First-principles data

compound	space group	system	functional	remark	surface energy [J/m²]
HfO2	P42/nmc	(100) surface, 10.8 Å film	PW91	doubtful: it includes the strain energy of another functional's geometry	1.07
In3Ga2As3Sb2(11-20) surface	R3m, rhombohedral	thickness t = 6.5 Å	PET-OMat-S+D3(BJ) (machine-learned potential)	-	0.62
MnP-type NiSi(001) surface	-	thickness t = 14.0 Å	WC	doubtful: it includes the strain energy of another functional's geometry	2.23
TiMoPt2Ni2(010) surface	Cm, monoclinic	thickness t = 8.2 Å	DFT-r2SCAN	doubtful: it includes the strain energy of another functional's geometry	2.46
Zn2SSe	R3m	(11-20) surface, 7.9 Å film	DFT-PBE	-	0.33
MoFeAl6(010) surface	C2/m, monoclinic	thickness t = 5.5 Å	DFT-PBEsol	doubtful	1.88
WMo4(100) surface	C2/m, monoclinic	thickness t = 6.5 Å	DFT-PBE	-	3.08
TiCuAl2(100) surface	Pmn2_1, orthorhombic	thickness t = 8.2 Å	DFT-PBE	doubtful: it includes the strain energy of another functional's geometry	1.51
Ag2PdSn(100) surface	Pmmn, orthorhombic	thickness t = 9.2 Å	PET-OMat-S (machine-learned potential)	-	0.70
MgFe2O3	I4/mmm	(001) surface, 6.4 Å film	DFT-PBEsol	-	1.09
zinc blende AlAs(110) surface	-	thickness t = 10.1 Å	DFT-PBE	-	0.72
La2PtAuAl6(010) surface	Cm, monoclinic	thickness t = 6.5 Å	DFT-PBEsol	-	1.45
BaCa2F6	Immm	(010) surface, 11.7 Å film	PBE+D3	doubtful: it includes the strain energy of another functional's geometry	0.96
W2B(101) surface	I4/mcm, tetragonal	thickness t = 5.4 Å	SevenNet-l3i5 (machine-learned potential)	-	3.76
orthorhombic MgGeN2(010) surface	Pna2_1, orthorhombic	thickness t = 6.6 Å	PET-OMAD-S (machine-learned potential)	-	1.75
Ta4NbC5(100) surface	C2/m, monoclinic	thickness t = 18.3 Å	DFT-PBE	-	3.28